Simulation summary

With r2SCAN meta-GGA, we obtain for Al on a Ru site at the Σ9 (221)[1-10] symmetric tilt grain boundary of CsCl-structured RuAl (substituting for Ru 1.3 Å from the boundary plane, one antisite atom per 0.80 nm²) (remark: not checked against measurements) an E_seg vs. substitutional solute in bulk RuAl (E_seg < 0: segregation favored) of -0.70 eV.